Yb3B5O12 in Pmna was studied in r²SCAN, where its density of states effective mass for electrons equals 15 m_0, its effective density of states for electrons at T = 300 K equals 1.4e+21 cm⁻³, its energy difference from the first conduction band to the next with the same spin equals 0.00 eV, its m_h equals 20 m_0, its density of states effective mass of holes equals 8.9 m_0 and its effective valence band density of states (300 K) equals 6.7e+20 cm⁻³.